## S on Se's site in free-standing monolayer 2H-WSe2
rev-vdW-DF2 results
remark: not checked against measurements
formation energy when neutral (from α-S and solid Se): -0.50 eV